First-principles data

formula; symmetry; method; result
NNbTiZr2; P4/mmm, No. 123; r2SCAN meta-GGA; "C_abs/V of a small sphere in water (400–700 nm) 15 μm²/μm³; C_abs/V of a small sphere in water (700–1350 nm) 5.0 μm²/μm³"
Ir2PtTe6; C2/m, No. 12; r2SCAN+rVV10; K_0 91 GPa
MgMn4Si8O22; P-1; HSE06 hybrid DFT; computed band gap E_g 1.51 eV
Sr2PtSb2; C2/m; r2SCAN+rVV10; "ε_2^inter(0.5 eV) 15; ε_2^inter(0.75 eV) 12; ε_2^inter(1 eV) 11; ε_2^inter(1.25 eV) 13; ε_2^inter(1.5 eV) 14; ε_2^inter(2 eV) 9.8"
Na2UTiN4; P2/m; r2SCAN shifted to the HSE06 gap; "static refractive index n(0) 2.73; electronic part of the relative permittivity (ε_el) 7.44; n at 589 nm 3.09; birefringence in the long-wavelength limit 0.777; birefringence at a wavelength of 589 nm 1.020; photon energy at which the direct absorption coefficient reaches 1 μm⁻¹ 2.10 eV"
AlPtSr2; Amm2, No. 38; r2SCAN meta-GGA; "colour parameter L* 76; a* 1; b* coordinate in CIELAB colour space 2; metric chroma C*_ab 2"
Al2CaNi3; P6/mmm, No. 191; r2SCAN meta-GGA; "Ni 3d orbital occupancy per atom 9.0; occupied Ni 3d band centre relative to E_F -1.89 eV; Al 3p orbital occupancy per atom 2.5; occupied Al 3p band centre relative to E_F -3.27 eV"
O9P2V2; Pbcn, No. 60; r2SCAN+U; "shear modulus G 65.6 GPa; elastic modulus 151 GPa; Poisson coefficient 0.15; theoretical density 3.43 g/cm³; bulk modulus 63.0 GPa; A_U 1.2"
C6H6CdN10O2S; P-1; r2SCAN+rVV10; "nearest-neighbour C–H distance 1.08 Å; nearest-neighbour spacing d(N–N) 1.15 Å; nearest-neighbour C–N distance 1.31 Å; nearest-neighbour O–S distance 1.42 Å; nearest-neighbour Cd–N distance 2.31 Å"
In4PtRuSr2; Amm2, No. 38; r2SCAN meta-GGA; total DOS at the Fermi energy calculated with SOC 0.56 per eV per atom
Ac2O7Zr2; Fd-3m, No. 227; r2SCAN meta-GGA; "distance to the convex hull 0.0 meV per atom; crystal binding energy relative to isolated atoms 7.25 eV atom⁻¹; theoretical density 7.45 g/cm³; heat of formation with spin-orbit effects included -3.770 eV atom⁻¹"
AuIr2Sc3; P4/mmm, No. 123; r2SCAN meta-GGA; "ε_2^inter(0.5 eV) 47; ε_2^inter(0.75 eV) 43; ε_2^inter(1 eV) 47; ε_2^inter(1.25 eV) 32; ε_2^inter(1.5 eV) 20; ε_2^inter(2 eV) 10"